DFT results

InTl5S4 (C2/m) was studied in LDA, where its directionally averaged hole effective mass (harmonic mean) equals 0.555 m0. Within LDA, AlGa2As3 (C2) is found to have a directionally averaged hole effective mass (harmonic mean) of 0.134 m0, a Hill-averaged shear modulus GH of 44.12 GPa, a Young's modulus (Voigt–Reuss–Hill average) of 110.6 GPa, a Poisson's ratio (Hill) of 0.254 and a Vickers hardness predicted by an empirical model of 6.663 GPa. A freestanding sheet of tin monoxide (Pca21) (1-layer slab) was studied in r2SCAN+SOC, where its directionally averaged hole effective mass (harmonic mean) equals 0.932 m0. A freestanding sheet of GaInSe2 (Pmma) (1-layer slab) was studied in rVV10 (remark: doubtful), where its directionally averaged hole effective mass (harmonic mean) equals 3.876 m0. Within BLYP+D3, BiSb5Se9 (P31m) is found to have a directionally averaged hole effective mass (harmonic mean) of 0.746 m0. As4Se3SBr4 (Cm) was studied in rVV10, where its directionally averaged hole effective mass (harmonic mean) equals 1.875 m0 and its mixing energy relative to AsSBr and AsSeBr in the P21/m structure equals 1.160 meV/atom. Within MS1, BaPb4Te4S (Immm) (remark: doubtful) is found to have a directionally averaged hole effective mass (harmonic mean) of 0.230 m0. Zn2AgCu3Si2S8 (P1) was studied in r2SCAN, where its directionally averaged hole effective mass (harmonic mean) equals 0.828 m0 and its mixing energy relative to Cu2ZnSiS4 and Ag2ZnSiS4 in the Pmn21 structure equals 9.813 meV/atom. Within SCAN+rVV10, GaAlSe2 (Cm) (remark: doubtful: the cell isn't fully relaxed) is found to have a directionally averaged hole effective mass (harmonic mean) of 0.386 m0 and a mixing energy relative to GaSe and AlSe in the R-3m structure of -20.45 meV/atom. Ca2SrO3 (P-3m1) was studied in r2SCAN, where its directionally averaged hole effective mass (harmonic mean) equals 0.882 m0. Within PBEsol, KIBr (C2/m) (remark: doubtful) is found to have a directionally averaged hole effective mass (harmonic mean) of 1.852 m0. Be2GeSiAs3P (P1) was studied in r2SCAN, where its directionally averaged hole effective mass (harmonic mean) equals 0.229 m0, its Hill-averaged shear modulus GH equals 63.69 GPa, its Young's modulus (Voigt–Reuss–Hill average) equals 152.6 GPa, its mixing energy relative to Be2GeSiP4 and Be2GeSiAs4 in the I-4 structure equals 3.773 meV/atom, its Poisson's ratio (Hill) equals 0.198 and its aggregate compressional wave velocity VP equals 6.391 km s⁻¹. InAl2GaP2Sb2 (P1) was studied in r2SCAN, where its directionally averaged hole effective mass (harmonic mean) equals 0.211 m0, its Hill-averaged shear modulus GH equals 38.06 GPa, its Young's modulus (Voigt–Reuss–Hill average) equals 95.77 GPa, its mixing energy relative to InGa3P2Sb2 and InAl3P2Sb2 in the C2 structure equals 2.309 meV/atom, its Poisson's ratio (Hill) equals 0.258 and its Vickers hardness predicted by an empirical model equals 5.747 GPa. Within SOGGA, Co8P8Te5Se3 (P1) (remark: doubtful: the gap is so narrow that the bands may be inverted) is found to have a directionally averaged hole effective mass (harmonic mean) of 0.461 m0. Cu4Ac4O4SeS3 (I4mm) was studied in r2SCAN, where its directionally averaged hole effective mass (harmonic mean) equals 0.804 m0 and its mixing energy relative to AcCuOS and AcCuOSe in the P4/nmm structure equals -0.332 meV/atom. AlInB6N6P2 (C2) was studied in rev-vdW-DF2 (remark: doubtful), where its directionally averaged hole effective mass (harmonic mean) equals 2.261 m0. Within r2SCAN+D3(BJ), a freestanding sheet of VMg2I6 (C2/m) (1-layer slab) is found to have a directionally averaged hole effective mass (harmonic mean) of 3.773 m0 and a largest single-site spin moment (m_max) of 2.797 Bohr magnetons. Mo2WSe3Te3 (Cm) was studied in vdW-DF-cx, where its directionally averaged hole effective mass (harmonic mean) equals 1.198 m0. Within r2SCAN, Sc4N2O3 (C2/m) (remark: doubtful) is found to have a directionally averaged hole effective mass (harmonic mean) of 3.055 m0. Sn2BaTe3 (Pmc21) was studied in r2SCAN, where its directionally averaged hole effective mass (harmonic mean) equals 0.650 m0. Within r2SCAN, Zn2C2P3N (Cc) is found to have a directionally averaged hole effective mass (harmonic mean) of 0.840 m0 and a mixing energy relative to ZnCN2 and ZnCP2 in the I-42d structure of 16.69 meV/atom. CdCaPH (P63mc) was studied in PBEsol, where its directionally averaged hole effective mass (harmonic mean) equals 0.573 m0, its Hill-averaged shear modulus GH equals 37.75 GPa, its Young's modulus (Voigt–Reuss–Hill average) equals 92.56 GPa, its C11 equals 116.0 GPa and its C12 equals 36.78 GPa. Within rVV10, a freestanding sheet of yttrium bromide (R-3) (1-layer slab) (remark: doubtful) is found to have a directionally averaged hole effective mass (harmonic mean) of 1.514 m0. Within r2SCAN, Zn2Sr4Sb3P (Cm) is found to have a directionally averaged hole effective mass (harmonic mean) of 0.326 m0 and a mixing energy relative to Sr2ZnSb2 and Sr2ZnP2 in the Ibam structure of 21.37 meV/atom. A sheet of TiS3 (Cmcm) (2 layers) was studied in revTPSS (remark: doubtful: the gap is so narrow that the bands may be inverted), where its directionally averaged hole effective mass (harmonic mean) equals 0.480 m0. Within r2SCAN+rVV10, Al3AsSb2 (I-4m2) is found to have a directionally averaged hole effective mass (harmonic mean) of 0.221 m0. A freestanding sheet of Nb3TeCl7 (P-3m1) (1-layer slab) was studied in r2SCAN+rVV10, where its directionally averaged hole effective mass (harmonic mean) equals 4.328 m0. Within rVV10, a sheet of HBiSe2O6 (Cc) (2 layers) (remark: doubtful) is found to have a directionally averaged hole effective mass (harmonic mean) of 2.884 m0. Within r2SCAN, SnPb5Te6 (C2/m) is found to have a directionally averaged hole effective mass (harmonic mean) of 0.116 m0. Mg2Ge2PSb2As (C2) was studied in PBEsol, where its directionally averaged hole effective mass (harmonic mean) equals 0.122 m0, its Hill-averaged shear modulus GH equals 21.32 GPa, its Young's modulus (Voigt–Reuss–Hill average) equals 55.98 GPa, its Γ-point frequency of the computational cell's topmost phonon branch equals 343.3 cm^-1, its mixing energy relative to Mg2Ge2PAs3 and Mg2Ge2PSb3 in the C2 structure equals 19.50 meV/atom and its Poisson's ratio (Hill) equals 0.313. Within r2SCAN+SOC, Zn2GeTe4 (I-42m) is found to have a directionally averaged hole effective mass (harmonic mean) of 0.276 m0. HgMgS2 (Pmn21) was studied in WC (remark: doubtful), where its directionally averaged hole effective mass (harmonic mean) equals 0.587 m0.